compound  system  method  remark  common logarithm of the net per-site reaction rate in s⁻¹ at 150 °C, competition from other reactions ignored  common logarithm of the net per-site reaction rate in s⁻¹ at 250 °C, competition from other reactions ignored  common logarithm of the net per-site reaction rate in s⁻¹ at 350 °C, competition from other reactions ignored
amorphous SiO2 surface bearing 4.1 OH groups per nm²  reaction O-H* + RuO4 → O-RuO3(OH)* at a full inhibitor layer of butyl(dimethylamino)dimethylsilane (bound by SiMe2(nBu)(NMe2) + H* → SiC6H15* + C2H7N; 2.1 per nm²), less one molecule per cell,, 1.45 nm² slab cell, gas phase at 10 Pa  transition-state theory on optB88-vdW//r²SCAN+rVV10  not checked against measurements; one patch of a glass that a learned potential made; the product can fall back, so it assumes a further step that takes 1 s; the slab has a lower form; with estimated vibrations  -22.6  -20.6  -19.2